First-principles data

Task: estimate the rev-vdW-DF2 result for the CH₂C(C)C(C)CH₂ adsorbate on the Al/Ru-terminated RuAl(110) facet.
Answer: shortest bond from adsorbate C to surface Ru 1.90 Å, shortest bond from adsorbate C to surface Al 2.19 Å and longest C-C bond length within the adsorbate 1.52 Å